## Mn in Fm-3m
DFT (LDA) results
ν (Hill average): 0.315
polycrystalline P-wave velocity: 7.740 km/s
aggregate shear-wave velocity V$_S$: 4.022 km/s
Debye characteristic temperature from elastic data: 620.3 K
measured: Mn (A12, I-43m): Poisson's ratio 0.236, longitudinal speed of sound 5560 m/s, transverse speed of sound 3.28 km/s; Mn (cubic): Debye temperature 410 K (293 K, calorimetric)

## SnSi$_7$C$_8$ in No. 216
DFT (LDA) results
ν (Hill average): 0.189
Vickers hardness (empirical model): 25.49 GPa
polycrystalline P-wave velocity: 10.54 km/s
aggregate shear-wave velocity V$_S$: 6.522 km/s
Debye characteristic temperature from elastic data: 970.0 K
harmonic average of the effective mass of holes over crystal directions: 0.652 m0

## rock-salt HfN in Fm-3m
DFT-PBEsol results
ν (Hill average): 0.255
polycrystalline P-wave velocity: 6.060 km/s
aggregate shear-wave velocity V$_S$: 3.478 km/s
Debye characteristic temperature from elastic data: 510.3 K
measured: Poisson's ratio 0.25 (cubic), Debye temperature 291 K (NaCl type, 298 K, diffraction, X-ray Debye-Waller factors)